- CuC₃N₃H₄Cl (P-1): r2SCAN+rVV10 formation energy -0.12 eV per atom
- Zr₃₂IrTe₃₁ (Cm): r2SCAN formation energy -0.98 eV per atom
- Sr5Ca3Si4 (Pm): r2SCAN formation energy -0.52 eV per atom
- ordered Hf₀.₈₇₅Ti₀.₁₂₅O₂ (P1): r2SCAN formation energy -3.70 eV per atom
- RbLaW₂O₈ (C2/m): r2SCAN+rVV10 formation energy -2.80 eV per atom
- Cu16Al15AsSe16S16 (C2): r2SCANh formation energy -0.85 eV per atom
- chalcopyrite BeSiAs₂: HSE06 formation energy -0.29 eV per atom
- HgCd7Zn8Te12Se4 (P1): HSEsol formation energy -0.59 eV per atom
- Li2ScIn2 (R-3m): r2SCAN formation energy -0.30 eV per atom
- Cu₈Zn₁₆Al₇BS₃₂ (I-42m): B3LYP formation energy -1.02 eV per atom
- Ta2MoRe (Fm-3m): r2SCAN formation energy -0.39 eV per atom
- Y₂AuTe (Cmcm): r2SCAN+rVV10 formation energy -1.25 eV per atom
- SrRh₂ (Fd-3m): r2SCAN formation energy -0.28 eV per atom
- Ba₂PbGeO₅ (P2₁): r2SCAN formation energy -2.31 eV per atom
- CaZn₇Sn₈As₁₆ (I-4): r2SCAN formation energy -0.28 eV per atom
- CuHg₂GaTe₄ (Pmn2₁): HSE06+D3 formation energy -0.25 eV per atom